Calculated properties

optB88-vdW//r2SCAN+rVV10 run on bare tungsten(110), reaction WF6 → WF5* + F*, cell footprint 1.13 nm² (remark: r2SCAN+rVV10 missed its lab check on barriers; a lower, reacted state exists) finished: activation barrier from the adsorbed state = 0.10 eV
r2SCAN+rVV10 run on a-Ta2O5 with a surface OH coverage of 4.7 per nm², MoO2Cl2 adsorbed on a full inhibitor layer of acetylacetone (enol) (bound by Hacac + OH* → C5H7O2* + H2O; 3.1 per nm²), less one molecule per cell,, cell footprint 1.27 nm² (remark: not checked against measurements; one patch of a glass that a learned potential made; the slab has a lower form) finished: molecular E_ads, negative for exothermic adsorption = -1.60 eV
ωB97M-V//r2SCAN+rVV10 run on a-HfO2 with a surface OH coverage of 6.7 per nm², reaction OH* + BuSH → SBu* + H2O (BuSH = butanethiol), cell footprint 1.19 nm² (remark: r2SCAN+rVV10 missed its lab check on barriers; one patch of a glass that a learned potential made) finished: activation barrier from the adsorbed state = 0.77 eV, ΔE‡ relative to the separated reactants = -0.39 eV
r2SCAN+rVV10 run on bare (100) face of TiN, reaction Mo(cht)(CO)3 → C10H7MoO3* + H* (by C-H scission, on the surface's metal atoms; Mo(cht)(CO)3 = tricarbonyl(cycloheptatriene)molybdenum) at a full inhibitor layer of trimethoxy(propyl)silane (bound by Si(nPr)(OMe)3 → SiC5H13O2* + CH3O*; 1.7 per nm²), cell footprint 1.78 nm² (remark: not checked against measurements) finished: E(adsorbed products) − E(separated reactants) = 0.62 eV
r2SCAN+rVV10 run on bare Cu(111), triethylaluminium adsorbed on a full inhibitor layer of aniline (bound by aniline → C6H6N* + ½ H2; 5.4 per nm²), less one molecule per cell,, 1.48 nm² cell (remark: not checked against measurements) finished: molecular E_ads, negative for exothermic adsorption = -0.72 eV
optB88-vdW//r2SCAN+rVV10 run on bare Ru(0001), tris(acetylacetonato)ruthenium adsorbed, 1.57 nm² cell (remark: not checked against measurements; crowded by its periodic images; the adsorbed molecule has a nearly broken bond) finished: molecular E_ads, negative for exothermic adsorption = -3.92 eV
transition-state theory on optB88-vdW//r2SCAN+rVV10 run on wurtzite CoO(0001) with 5.7 bridging OH per nm² (a model of native cobalt oxide), reaction OH* + EtOH → OEt* + H2O (EtOH = ethanol), 1.40 nm² slab cell, gas phase at 10 Pa (remark: r2SCAN+rVV10 missed its lab check on sticking probabilities; an upper limit; no saddle was found; this method nearly closes the oxide's gap) finished: log10 of the probability of reaction per gas-surface collision at 250 °C = 0.0
r2SCAN+rVV10 run on GaN(0001) with 75% of the surface Ga atoms bearing OH and 25% bearing H2O, reaction O-H* + MoF6 → O-MoF5* + HF, cell footprint 1.05 nm² (remark: the polar slab has an unscreened field; the slab has a lower form) finished: q_Bader of the reacting Mo atom at the transition state = 3.15 e, q_Bader of the reacting F atom at the transition state = -0.78 e
transition-state theory on HSE06-D3(BJ)//r2SCAN+rVV10 run on amorphous MoO3 with 4.1 OH per nm² (a model of molybdenum's native oxide), carrying the product of O-H* + Ru(tmm)(CO)3 → O-Ru(CO)3(tmm·H)*, reaction Ru(CO)3(tmm·H)* + H2 → RuH(CO)3* + tmm·H2, 1.46 nm² slab cell, gas phase at 10 Pa (remark: not checked against measurements; one patch of a glass that a learned potential made) finished: log₁₀ of the net reaction rate per surface site (s⁻¹) at 150 °C, side reactions ignored = -10.7, log₁₀ of the net reaction rate per surface site (s⁻¹) at 250 °C, side reactions ignored = -8.1, log₁₀ of the net reaction rate per surface site (s⁻¹) at 350 °C, side reactions ignored = -6.4, log₁₀ of the net reaction rate per surface site (s⁻¹) at 450 °C, side reactions ignored = -5.1
transition-state theory on HSE06-D3(BJ)//r2SCAN+rVV10 run on dimerized Si(100)-(2×1) surface saturated with one H atom per dimer atom, reaction MoO2(acac)2 → MoO2(acac)* + acac* (opening one of the surface's Si-Si bonds; MoO2(acac)2 = bis(acetylacetonato)dioxomolybdenum), 2.36 nm² slab cell, gas phase at 10 Pa (remark: r2SCAN+rVV10 missed its lab check on sticking probabilities; a higher saddle may lie on the way; an unconfirmed saddle; other bonds change too; the product can fall back, so it assumes a further step that takes 1 s; with estimated vibrations) finished: log₁₀ of the net reaction rate per surface site (s⁻¹) at 150 °C, side reactions ignored = -11.4, log₁₀ of the net reaction rate per surface site (s⁻¹) at 250 °C, side reactions ignored = -9.7, log₁₀ of the net reaction rate per surface site (s⁻¹) at 350 °C, side reactions ignored = -8.7, log₁₀ of the net reaction rate per surface site (s⁻¹) at 450 °C, side reactions ignored = -9.2
r2SCAN+rVV10 run on α-cristobalite SiO2(101) surface with a single-silanol density of 4.9 nm⁻², reaction O-[C3H9Si]* + HfCl4 → O-HfCl3* + [C3H9Si]Cl at a full inhibitor layer of (dimethylamino)trimethylsilane (bound by SiMe3(NMe2) + H* → SiC3H9* + C2H7N; 2.5 per nm²), cell footprint 1.63 nm² (remark: not checked against measurements) finished: ΔE‡ relative to the separated reactants = 1.10 eV, ΔE, separated reactants → separated products = -0.29 eV
transition-state theory on rev-vdW-DF2//r2SCAN+rVV10 run on a-Al2O3 with a surface OH coverage of 7.2 per nm², reaction O-H* + SiCl4 → O-SiCl3* + HCl, 1.11 nm² slab cell, gas phase at 10 Pa (remark: this method missed its lab check on sticking probabilities; a lower path may exist; an adduct forms first, over the path's highest saddle; includes a surface proton's move; one patch of a glass that a learned potential made; other bonds change too; the slab has a lower form) finished: log10 of the forward rate constant from the adsorbed state (s⁻¹) at 250 °C = 11.2
transition-state theory on r2SCAN+rVV10 run on a-WO3 surface (4.1 OH nm⁻²) representing the native oxide of tungsten, HfCl4 adsorbed on a full inhibitor layer of 3-hexyne (bound by hexyne + H* → C6H11*; 2.7 per nm²), less one molecule per cell,, cell footprint 1.46 nm² (remark: not checked against measurements; one patch of a glass that a learned potential made; the adsorbed precursor has a lower state, perhaps behind a barrier; with estimated vibrations) finished: activation energy of non-dissociative desorption at 250 °C (Arrhenius) = 0.95 eV, log10 of the attempt frequency for molecular desorption in s⁻¹ at 250 °C = 16.6, log10 k_des (k_des in s⁻¹) for desorption of the intact molecule at 150 °C = 5.3, log10 k_des (k_des in s⁻¹) for desorption of the intact molecule at 250 °C = 7.4, log10 k_des (k_des in s⁻¹) for desorption of the intact molecule at 350 °C = 8.9
RPBE//r2SCAN+rVV10 run on CoSi2(111) terminating in a Si-Co-Si sandwich layer, without adsorbates, reaction MoF6 → MoF5* + F*, cell footprint 1.10 nm² (remark: not checked against measurements; a structure isn't fully relaxed; other bonds change too) finished: E(adsorbed products) − E(separated reactants) = -1.17 eV
optB88-vdW//r2SCAN+rVV10 run on Mo(110) surface covered by half a monolayer of oxygen on triply coordinated sites in a (2×1) pattern, reaction [C4H9S]* + Ru(EtCp)2 → EtCp* + [C4H9S]Ru(EtCp) (Ru(EtCp)2 = bis(ethylcyclopentadienyl)ruthenium) at a full inhibitor layer of butanethiol (bound by BuSH → C4H9S* + ½ H2; 5.0 per nm²), cell footprint 1.82 nm² (remark: not checked against measurements; a product has no bond to the surface, and might desorb) finished: ΔE, separated reactants → separated products = 3.25 eV
transition-state theory on r2SCAN+rVV10 run on Cu2O(100) with 5.6 bridging OH per nm² (a model of copper's native oxide), carrying the product of O-H* + MoOCl4 → O-MoOCl3* + HCl, H2 adsorbed, 1.43 nm² cell, gas at 10 Pa (remark: not checked against measurements; the precursor's own reaction is doubtful) finished: log10 θeq of the intact molecule at 250 °C, neglecting reactions = -7.0
transition-state theory on optB88-vdW//r2SCAN+rVV10 run on β-Si3N4(0001) with 6.0 Si-H and 6.0 NH per nm², reaction Si-H* + Ru(EtCp)2 → Si-Ru(EtCp)* + EtCpH (Ru(EtCp)2 = bis(ethylcyclopentadienyl)ruthenium), 1.50 nm² cell, gas at 10 Pa (remark: r2SCAN+rVV10 missed its lab check on sticking probabilities) finished: Arrhenius activation energy referenced to the adsorbed state at 250 °C = 2.54 eV, log10 of the forward rate constant from the adsorbed state (s⁻¹) at 250 °C = -11.9, log10 of the backward rate constant (s⁻¹) at 250 °C = 8.4, log10 of the probability of reaction per gas-surface collision at 250 °C = -21.3
transition-state theory on rev-vdW-DF2//r2SCAN+rVV10 run on a-TiO2 with a surface OH coverage of 4.1 per nm², TiCl4 adsorbed on a full inhibitor layer of (dimethylamino)trimethylsilane (bound by SiMe3(NMe2) + H* → SiC3H9* + C2H7N; 3.4 per nm²), less one molecule per cell,, cell footprint 1.46 nm² (remark: not checked against measurements; it binds more strongly between the inhibitors; one patch of a glass that a learned potential made; rates may be too high at low temperature; with estimated vibrations) finished: activation energy of non-dissociative desorption at 250 °C (Arrhenius) = 0.69 eV, log10 k_des (k_des in s⁻¹) for desorption of the intact molecule at 150 °C = 9.8, log10 k_des (k_des in s⁻¹) for desorption of the intact molecule at 250 °C = 11.4, log10 k_des (k_des in s⁻¹) for desorption of the intact molecule at 350 °C = 12.4
transition-state theory on r2SCAN+rVV10 (no better than guessing on published processes) run on NiAl(110) (bare) versus OH-terminated a-SiO2 at 4.1 per nm², initial uptake of tetrakis(ethylmethylamido)hafnium with no inhibitor, under 10 Pa of precursor (remark: this method missed its lab check on sticking probabilities; first steps on ideal surfaces, not a film's selectivity; one patch of a glass that a learned potential made; the slab has a lower form; this approach missed its lab check on selectivity; uptake on NiAl(110) may be too high; uptake on SiO2 may be too high) finished: log10 of the uptake rate on NiAl(110) over that on SiO2 at 150 °C = 0.0, log10 of the uptake rate on NiAl(110) over that on SiO2 at 250 °C = 0.0, log10 of the uptake rate on NiAl(110) over that on SiO2 at 350 °C = 0.0
transition-state theory on rev-vdW-DF2//r2SCAN+rVV10 run on clean Ge(100)-p(2×2) with buckled dimers, reaction Si3H8 → SiH2(SiH3)* + SiH3*, 1.28 nm² slab cell, gas phase at 10 Pa (remark: this method missed its lab check on sticking probabilities; a lower path may exist; with estimated vibrations) finished: log10 of the forward rate constant from the adsorbed state (s⁻¹) at 250 °C = 4.7
r2SCAN+rVV10 run on bare platinum(111), reaction Ru(cymene)(chd) → Ru(chd)* + cymene* (Ru(cymene)(chd) = (1,3-cyclohexadiene)(p-cymene)ruthenium), cell footprint 1.07 nm² (remark: not checked against measurements; its electronic state is in doubt) finished: E(adsorbed products) − E(separated reactants) = -3.70 eV
HSE06-D3(BJ)//r2SCAN+rVV10 run on La2O3(0001) (hexagonal, hydroxylated, 10.0 OH/nm²), tricarbonyl(2,3-dimethylbutadiene)ruthenium adsorbed, cell footprint 1.20 nm² (remark: not checked against measurements; the slab has a lower form; the surface has many forms, and lower ones may exist) finished: molecular E_ads, negative for exothermic adsorption = -1.03 eV
rev-vdW-DF2//r2SCAN+rVV10 run on bare Pnma-NiSi(010) (b < a, c), reaction [C6H5N]H* + Ru(EtCp)2 → [C6H5N]Ru(EtCp)* + EtCpH (Ru(EtCp)2 = bis(ethylcyclopentadienyl)ruthenium) at a full inhibitor layer of aniline (bound by aniline → C6H6N* + H*; 2.7 per nm²), cell footprint 1.13 nm² (remark: not checked against measurements; from a constrained structure, not a true saddle; other bonds change too; the slab has a lower form) finished: ΔE‡ relative to the separated reactants = 2.81 eV, activation barrier from the adsorbed state = 3.71 eV
r2SCAN+rVV10 run on bare cobalt(0001), reaction CoCp(CO)2 → Co(CO)2* + C5H5* (CoCp(CO)2 = dicarbonyl(cyclopentadienyl)cobalt) at a full inhibitor layer of acetylacetone (enol) (bound by Hacac → C5H7O2* + ½ H2; 2.7 per nm²), less one molecule per cell,, cell footprint 1.47 nm² (remark: not checked against measurements; from a constrained structure, not a true saddle; other bonds change too) finished: ΔE‡ relative to the separated reactants = -1.45 eV, activation barrier from the adsorbed state = 0.83 eV, ΔETS, inhibited minus uninhibited surface, each at its best site = 1.24 eV